Relaxed structures from a DFT study of interstitial H near the interface of Al2O3 on Ge(001)

They can include metastable forms and reference structures, such as a clean host or a free molecule. Learned potentials proposed many of the starting structures, and made any amorphous part.

A periodic cell (Al104Ge192H9O180, charge -1), relaxed in HSE06:
485
Lattice="11.3521 11.3521 0 -11.3521 11.3521 0 0.9681 0.4424 29.8057" pbc="T T T"
O -2.816 8.754 0.066
O 8.542 8.751 0.107
Ge -6.337 10.563 0.438
Ge 5.022 10.565 0.456
Ge -9.283 13.313 0.52
Ge 2.075 13.306 0.515
Ge -6.964 15.574 0.502
Ge 4.4 15.59 0.474
Ge -0.758 4.871 0.737
Ge -3.87 12.766 0.695
Ge 7.486 12.777 0.698
Ge -0.754 16.236 0.734
Ge 1.073 6.542 0.804
Ge -3.877 7.46 0.81
Ge 1.08 17.908 0.813
Ge 7.475 7.461 0.86
Ge -1.466 9.712 0.854
Ge -1.456 21.075 0.879
Ge 0.307 3.037 1.927
Ge -8.007 11.656 1.903
Ge 3.343 11.655 1.905
Ge -5.372 14.284 1.927
Ge 5.982 14.299 1.916
Ge 0.307 14.389 1.91
Ge 3.075 5.75 1.955
Ge -5.51 8.8 1.983
Ge 5.839 8.808 2.009
Ge 3.083 17.103 1.95
Ge -2.503 5.857 2.092
Ge 0.251 8.479 2.058
Ge -2.498 17.202 2.111
Ge 0.257 19.837 2.082
Ge -2.567 11.411 2.187
Ge 8.785 11.423 2.2
Ge -9.59 10.127 3.235
Ge 1.755 10.117 3.216
Ge -6.879 7.262 3.328
Ge 4.465 7.258 3.335
Ge -1.057 1.558 3.393
Ge -4.012 4.418 3.364
Ge -1.06 12.905 3.373
Ge -4.016 15.763 3.372
Ge 1.761 4.319 3.466
Ge -4.011 10.009 3.54
Ge -6.718 12.948 3.5
Ge 4.636 12.958 3.489
Ge 1.762 15.668 3.452
Ge -1.162 7.241 3.607
Ge 7.342 10.019 3.555
Ge -1.162 18.593 3.623
Ge -2.548 2.984 4.778
Ge -5.414 5.861 4.779
Ge 5.931 5.857 4.784
Ge -8.261 8.685 4.77
Ge 3.078 8.684 4.764
Ge -10.985 11.491 4.792
Ge 0.361 11.48 4.767
Ge -2.546 14.324 4.771
Ge 0.313 5.757 4.868
Ge -5.365 11.49 4.912
Ge 5.982 11.502 4.913
Ge -8.19 14.308 4.906
Ge 3.162 14.31 4.894
Ge 0.319 17.104 4.865
Ge -2.578 8.654 4.966
Ge -2.581 20.009 4.978
Ge 1.697 7.247 6.239
Ge -6.826 10.06 6.241
Ge -1.099 10.109 6.248
Ge 4.516 10.06 6.227
Ge -1.134 15.708 6.239
Ge 4.558 15.788 6.245
Ge 1.701 18.595 6.235
Ge -1.134 4.368 6.25
Ge -4.001 7.21 6.295
Ge -9.613 12.884 6.29
Ge -3.927 12.922 6.271
Ge 1.736 12.869 6.254
Ge 7.422 12.929 6.272
Ge -6.796 15.785 6.26
Ge -4.015 18.561 6.3
Ge -1.099 21.462 6.257
Ge 0.291 14.293 7.647
Ge 0.282 2.966 7.678
Ge -2.549 5.788 7.669
Ge 3.126 5.839 7.677
Ge 0.27 8.649 7.67
Ge -5.41 8.658 7.677
Ge 5.921 8.665 7.676
Ge -8.204 11.461 7.695
Ge -2.513 11.505 7.696
Ge 3.136 11.461 7.672
Ge 8.838 11.515 7.696
Ge -5.377 14.345 7.668
Ge 5.97 14.354 7.661
Ge -2.553 17.127 7.654
Ge 3.135 17.188 7.668
Ge 0.274 19.995 7.666
Ge -1.117 1.576 9.124
Ge -3.961 4.393 9.086
Ge 1.702 4.404 9.098
Ge -1.144 7.216 9.102
Ge -6.814 7.253 9.093
Ge 4.526 7.254 9.104
Ge -3.971 10.074 9.093
Ge 1.705 10.061 9.064
Ge 7.372 10.077 9.076
Ge -6.787 12.908 9.099
Ge -1.105 12.92 9.112
Ge 4.553 12.899 9.07
Ge -3.957 15.742 9.09
Ge 1.713 15.72 9.06
Ge -1.154 18.553 9.079
Ge 1.7 21.407 9.066
Ge 3.103 2.944 10.516
Ge 5.981 5.836 10.473
Ge -2.583 8.623 10.523
Ge 8.759 8.616 10.489
Ge 3.084 8.661 10.504
Ge -5.358 11.508 10.547
Ge 0.336 11.495 10.487
Ge 5.992 11.534 10.519
Ge 11.677 11.492 10.481
Ge -2.55 14.324 10.51
Ge 3.119 14.288 10.507
Ge 8.781 14.338 10.518
Ge 0.292 17.123 10.486
Ge 5.979 17.186 10.47
Ge 3.1 20.004 10.487
Ge 0.283 5.814 10.553
Ge 4.567 4.404 11.833
Ge -1.109 10.086 11.835
Ge 10.214 10.07 11.795
Ge 4.589 15.73 11.839
Ge -1.148 4.365 11.948
Ge -6.886 10.115 11.89
Ge 4.527 10.082 11.859
Ge -1.131 15.714 11.929
Ge 1.702 18.561 11.883
Ge 1.696 1.522 11.986
Ge -4.016 7.213 11.976
Ge 7.346 7.209 11.974
Ge 1.692 7.279 11.976
Ge -3.917 12.934 11.983
Ge 1.716 12.868 11.992
Ge 7.405 12.94 11.987
Ge 3.167 17.108 13.229
Ge 0.279 20.038 13.2
Ge 3.155 5.781 13.265
Ge -5.529 8.67 13.291
Ge 5.85 8.669 13.325
Ge -2.417 11.468 13.33
Ge 8.907 11.48 13.279
Ge -5.402 14.394 13.314
Ge 0.135 2.829 13.39
Ge -2.59 5.751 13.38
Ge 0.234 8.759 13.364
Ge 3.192 11.448 13.396
Ge 0.214 14.239 13.401
Ge 5.981 14.445 13.382
Ge -2.534 17.118 13.367
Ge -8.262 11.431 13.452
Ge 1.655 4.34 14.544
Ge -4.08 10.184 14.547
Ge 7.347 10.138 14.558
Ge 1.748 15.687 14.626
Ge -1.146 18.706 14.632
Ge -1.264 7.346 14.706
Ge -6.791 12.973 14.74
Ge 4.453 18.531 14.743
Ge 4.512 7.161 14.788
Ge 4.693 12.871 14.755
Ge -3.887 15.634 14.839
Ge 1.431 21.467 14.808
Ge 1.711 10.093 14.87
Ge 10.392 12.555 14.972
Ge -1.075 12.795 15.016
Ge 7.505 15.64 14.988
Ge 0.33 5.915 15.811
Ge 0.353 17.253 15.845
Ge -4.895 12.02 15.91
Ge 3.233 3.244 16.016
Ge 6.38 6.121 16.014
Ge -2.892 8.707 16.021
Ge 8.612 8.676 15.991
Ge 6.566 11.937 15.961
Ge 3.028 14.122 16.048
Ge 2.658 19.694 16.031
Ge -5.094 6.134 16.077
Ge 2.778 8.291 16.168
Ge 8.464 13.602 16.155
Ge -3.04 13.705 16.2
O -3.697 18.614 16.549
O 4.116 4.66 16.577
Ge 0.689 11.67 16.56
O 1.417 7.072 16.819
O -4.125 7.547 16.757
Ge -10.446 11.687 16.78
O 1.438 18.391 16.862
H -0.344 5.199 17.002
H -0.39 16.527 16.982
O 1.767 13.183 17.08
H -5.246 11.389 17.238
O -7.882 9.121 17.339
H 6.103 11.507 17.334
O 9.11 9.548 17.392
O -2.345 9.645 17.365
O 2.602 2.529 17.499
O 6.196 14.783 17.485
O 3.408 9.067 17.56
O 3.396 14.992 17.568
O -5.26 14.473 17.698
O 6.051 5.957 17.798
O 5.641 17.395 17.766
O 8.719 13.754 17.946
O 6.322 9.09 18.016
O -2.635 13.812 17.956
Al -6.266 15.825 18.02
O 0.446 10.847 18.058
O 0.383 22.061 18.119
Al 4.977 15.735 18.219
Al 0.985 6.672 18.579
Al 6.637 7.455 18.618
Al -4.862 7.597 18.617
O -5.175 9.46 18.556
Al 1.837 14.484 18.581
Al 1.032 18.085 18.641
Al 1.673 3.214 18.747
Al 4.713 9.119 18.674
Al -6.936 9.162 18.736
O 1.784 5.068 18.758
H -6.277 12.572 18.825
Al 6.977 13.865 18.814
O 1.701 16.427 18.884
Al -2.714 9.409 19.045
Al 8.562 9.381 19.043
O 5.783 12.612 18.966
Al -4.272 13.811 18.968
O 0.082 14.388 18.975
O -0.037 3.065 19.052
O -0.64 6.156 19.316
O 1.352 8.159 19.321
O -5.443 12.416 19.272
O -3.236 7.705 19.366
Al 0.526 9.679 19.397
O -0.572 17.551 19.365
O -3.159 18.985 19.405
O 1.421 19.586 19.353
Al 0.445 21.017 19.5
O 4.375 4.633 19.613
O -6.466 7.705 19.606
Al 9.768 13.516 19.567
Al -1.453 13.566 19.553
O 5.093 7.689 19.65
O -1.124 9.082 19.804
O 4.416 16.061 19.822
O 4.465 10.398 19.876
O -7.127 10.457 19.894
O -1.194 20.445 19.913
O 7.675 10.555 20.007
Al -5.247 10.793 20.032
Al 6.031 11.331 20.027
Al -0.14 15.908 20.047
Al -0.329 4.56 20.131
O -3.464 10.595 20.065
O 8.084 13.108 20.148
O 6.844 15.153 20.089
O -3.123 13.119 20.157
O 2.514 14.319 20.228
O 2.462 3.049 20.321
Al 2.726 4.914 20.319
Al -1.539 7.394 20.348
O -4.484 15.068 20.251
Al 2.736 16.206 20.392
Al -1.54 18.734 20.395
O 10.214 12.038 20.596
O -1.017 12.053 20.609
O -1.605 15.085 20.616
O -1.733 3.708 20.686
O 1.436 10.645 20.699
O 1.314 22.02 20.801
Al -5.897 15.707 21.002
Al 3.18 10.463 21.096
O 1.013 5 21.207
O 3.048 6.468 21.153
Al -8.316 10.484 21.181
Al 5.623 15.777 21.181
O 2.978 17.824 21.184
Al -2.785 11.719 21.32
O 1.061 16.24 21.326
Al 4.484 18.832 21.324
Al 4.638 7.461 21.35
Al 8.303 11.687 21.363
Al 8.062 14.517 21.362
Al -3.135 14.624 21.425
O 5.636 5.96 21.647
O -0.201 7.345 21.726
Al 0.339 11.746 21.656
O 6.297 11.749 21.746
Al 11.539 11.788 21.688
O 5.635 17.487 21.677
O -2.585 6.948 21.799
O -5.163 11.314 21.839
O -0.166 18.67 21.79
Al 2.672 2.371 21.945
Al 1.414 6.611 21.892
Al 2.749 13.718 21.901
O -2.551 18.301 21.857
O -7.842 8.982 22.044
O 3.558 8.958 21.998
O 3.502 11.993 22.008
Al 1.398 17.875 21.987
O -5.081 8.482 22.09
O -7.942 12.013 22.065
O -6.835 14.659 22.051
O 4.502 14.694 22.074
O 6.269 8.223 22.212
Al -4.285 6.925 22.299
O 1.014 13.199 22.342
Al -4.214 17.939 22.336
O 0.929 1.881 22.362
O -2.802 13.141 22.472
O 8.571 13.106 22.475
O 7.196 15.62 22.453
O -3.726 15.879 22.547
O 8.382 10.311 22.72
O -2.838 10.393 22.677
Al 5.042 11.97 22.948
Al -6.412 11.913 22.983
Al -1.333 7.084 23.064
Al -4.579 9.861 23.065
Al -1.318 18.434 23.114
Al 6.8 9.56 23.216
O -0.038 10.853 23.153
O 11.215 10.888 23.194
O 2.572 3.226 23.547
O 2.579 14.562 23.546
O 1.69 6.671 23.562
O 1.726 17.985 23.644
Al 3.896 9.077 23.746
O 5.221 10.35 23.692
Al -7.485 9.077 23.793
Al -7.041 14.807 23.814
Al 4.299 14.795 23.837
O -6.222 10.379 23.871
O -3.954 6.448 23.98
Al -1.578 10.262 23.96
Al 9.7 10.252 23.975
Al 0.862 2.673 24.079
Al 0.897 14.014 24.061
O -3.984 17.801 24.097
O -0.989 5.779 24.243
O -1.355 8.458 24.163
O -6.467 13.163 24.236
Al -2.529 13.221 24.171
Al 8.808 13.215 24.168
Al -4.176 15.941 24.234
Al 7.102 15.936 24.172
O -1.381 19.813 24.213
O 4.883 13.15 24.26
O -0.981 17.138 24.307
O -1.087 2.872 24.399
O 4.434 7.619 24.433
O -1.064 14.215 24.387
O 4.446 18.948 24.386
O -6.038 16.116 24.544
O -8.775 10.019 24.644
O 2.647 10.031 24.632
Al 1.08 10.896 24.562
O -3.982 14.12 24.639
O 7.361 14.109 24.644
O 5.283 16.121 24.566
Al 1.021 22.254 24.578
Al 0.758 5.912 24.716
O -4.204 9.127 24.816
Al 0.761 17.253 24.784
O -2.3 11.622 24.943
O 7.131 9.07 24.952
O 9.015 11.616 24.962
O 1.289 1.22 25.077
O 1.313 12.563 25.073
O 0.832 4.225 25.183
O 0.836 15.557 25.209
Al -1.427 4.368 25.388
Al -3.713 7.488 25.377
Al -1.396 15.694 25.412
Al 4.897 17.697 25.45
Al 4.922 6.341 25.454
Al 7.657 7.435 25.491
O -0.111 10.047 25.572
O -0.132 21.403 25.617
O -3.197 4.706 25.719
O -3.164 16.031 25.787
Al -0.632 8.249 25.928
Al -6.162 12.814 25.997
Al 5.196 12.811 26.017
Al -0.631 19.612 25.98
O 0.676 6.981 26.125
O -4.755 11.735 26.136
Al -4.927 9.989 26.242
O 6.589 11.716 26.187
O 0.671 18.335 26.18
O -2.305 7.645 26.403
Al 6.449 9.976 26.365
Al 3.266 10.139 26.373
Al -8.103 10.159 26.365
O -7.629 11.947 26.416
O 3.739 11.928 26.433
Al -4.042 14.555 26.4
Al 7.303 14.581 26.382
O -5.016 6.902 26.473
O 6.33 6.867 26.547
O -2.284 18.991 26.489
O 2.747 3.101 26.654
O 3.77 5.87 26.719
Al -2.936 11.685 26.686
Al 8.413 11.706 26.713
O 2.76 14.44 26.665
O 3.774 17.23 26.736
Al -9.226 12.794 26.763
Al 2.139 12.777 26.761
O -5.712 14.307 26.815
O 5.637 14.317 26.818
O -6.465 9.627 26.946
Al 0.905 3.83 26.962
O -0.909 4.026 27.047
O 2.775 8.501 26.966
O 4.889 9.607 26.994
O -2.865 13.468 27.023
O 8.473 13.496 27.032
Al 0.924 15.155 26.985
O 2.78 19.859 26.964
O -0.888 15.345 27.072
O -9.64 10.972 27.237
O 1.719 10.952 27.223
Al 2.152 6.829 27.258
O -3.426 9.974 27.292
Al 2.158 18.184 27.283
O 7.952 9.989 27.369
Al -0.066 10.557 27.418
Al -0.072 21.93 27.444
O 0.595 2.167 27.517
O -1.344 11.723 27.532
O 10.008 11.754 27.546
O 0.61 13.486 27.523
Al 3.452 4.345 27.609
O -0.636 8.9 27.642
Al 3.473 15.689 27.61
O -0.62 20.27 27.695
Al -1.197 13.59 27.791
Al 10.144 13.621 27.79
O 1.768 5.089 27.857
Al -2.369 8.679 27.927
O 1.785 16.427 27.872
Al 9.006 8.687 28.004
Al -4.959 6.838 28.276
Al 6.389 6.825 28.341
Al 3.884 19.976 28.433
Al 3.872 8.604 28.452
O -3.354 7.481 28.891
O 7.99 7.489 28.944
H -5.796 10.519 28.885
H 5.547 10.514 28.911
O -5.091 16.543 28.929
O 6.241 16.557 28.877
O 2.536 7.32 28.967
Al -9.209 11.046 29.001
Al 2.14 11.033 28.994
O -8.727 12.714 28.991
O 2.635 12.697 28.992
O 2.545 18.689 28.978
O -6.104 7.801 29.067
O 5.229 7.785 29.112
H -0.368 5.031 29.169
H -0.373 16.408 29.166
O 0.423 10.789 29.288
O 0.426 22.165 29.314
O 3.955 3.772 29.368
O 3.969 15.114 29.367
O -8.05 9.926 29.458
O 3.288 9.91 29.47
O -1.702 13.901 29.467
O 9.646 13.925 29.47
O -4.052 12.102 29.712
O 7.306 12.102 29.722
